Calculated properties

vdW-DF predicts that rock salt TiC(1 1 0) (film 6.1 angstroms in thickness) has an E<sub>vac</sub> − E<sub>F</sub> of 3.49 eV. Experiment gives the (110) surface of TiC (Fm-3m) a work function of 3.7 eV ((110) face).
GGA-PBEsol predicts that DyLuZn<sub>17</sub> intermetallic (R3m, no. 160) has an enthalpy of formation of -0.23 eV per atom.
GGA-PBEsol predicts that Ge<sub>3</sub>Si<sub>11</sub>C<sub>2</sub> (Cm, no. 8) has a DOS within ~0.4 eV of E<sub>F</sub> of 0.125 states/eV per atom.
GGA-PBE gives zinc blende CdTe a polycrystalline longitudinal sound velocity of 3.125 km/s, a polycrystalline transverse sound velocity of 1.576 km/s and a Debye characteristic temperature from elastic data of 159.5 K. In experiments on it, the longitudinal speed of sound is 3.35 km/s (zincblende), the transverse speed of sound is 1.7 km/s (zincblende, 300 K) and the Debye temperature is 158 K.
GGA-PBE gives the (11-20) surface of potassium titanium sulfide (KTiS<sub>2</sub>) (R-3m, no. 166) (film 7.3 angstroms in thickness) an E<sub>vac</sub> − E<sub>F</sub> of 2.94 eV.
HSEsol predicts that a neutral In vacancy (next to 1 As and 3 Sb) in In4GaAs2Sb3 (Cm) (30-atom cell) has a largest on-site spin moment of 0.074 Bohr magnetons.
BLYP gives the (0 1 0) surface of tin silicide (SnSi<sub>2</sub>) (Imm2, no. 44) (H-terminated 12.3 Å slab) an ionization energy of 4.36 eV.
r²SCAN+D4 predicts that BiSbO<sub>2</sub>Br<sub>2</sub> (Imma, no. 74) has an enthalpy of formation of -1.33 eV per atom.
GGA-PBE gives the (1 0 0) surface of nickel indium antimonide (Ni<sub>2</sub>InSb) (Pmn2<sub>1</sub>, no. 31) (film 5.7 angstroms in thickness) a surface formation energy of 1.07 J/m^2.
GGA-PBEsol gives B substituting for Ge in ilmenite-type MnGeO3 (R-3) (1 in 8) (remark: doubtful) a total magnetic moment per cell of 0.462 Bohr magnetons and a largest on-site spin moment of 3.808 Bohr magnetons.
GGA-PBE predicts that a neutral vacant Rb site in RbTl<sub>2</sub>Bi intermetallic (I4/mmm, no. 139) (biaxially strained by -0.8% in the (001) plane, cell of 32 atoms) has an average outward relaxation of the first-neighbor shell around the defect of -0.318 Å and a max. displacement of host atoms of 0.318 Å.
r²SCAN gives a sheet of rhombohedral CrCl3 (R-3) (1 layer) an orientationally averaged effective hole mass (harmonic average) of 3.024 m_e and a largest on-site spin moment of 2.956 Bohr magnetons.
MACE-MPA-0 (machine-learned potential) predicts that P substituting for Te in CrSiTe3 (R-3) (1 in 18) (remark: doubtful: it includes the strain energy of another functional's geometry) has a substitution energy E<sub>sub</sub> of 0.79 eV.
GGA-PBEsol predicts that indium gallium antimonide (In<sub>3</sub>GaSb<sub>4</sub>) (P-43m, no. 215) has a ΔH<sub>mix</sub> relative to InSb (F-43m) and GaSb (F-43m) of 9.203 meV/atom.
LDA predicts that In substituting for Sn in TiSn2Se6 (P-3m1) (25% In) has a calculated HOMO-LUMO gap of 0.000 eV.
GGA-PBEsol gives the (001) surface of FeAs4 (C2/c) (20.7 Å film) (remark: doubtful) a surface formation energy of 0.70 J/m^2.